Simulation summary

Formula, System, Theory, Remark, Transition level above valence band of monoclinic ZrO2 (+2/+1) [eV]
O interstitial defect in the vicinity of the monoclinic ZrO2(001)/a-SiO2 interface, "2.4 Å into the monoclinic ZrO2 from interface 1, bonded to 1 O at charge +2, bonded to 1 Si + 1 Zr at charge -2", r2SCAN, one site in one model; a metastable level in HSE06; includes a wider rearrangement of the stack; the defect moves or rebonds away from this site; not converged with the cell's size; its depth differs with its charge; the same calculation in HSE06 missed its lab check, 2.30